First-principles data

AM05 run on KNa2CuO2 (I4/mmm) finished: mean atomic volume = 16.6 A^3/atom
DFT-r2SCAN run on TiTaMo3 (Fmm2) finished: mean atomic volume = 16.1 A^3/atom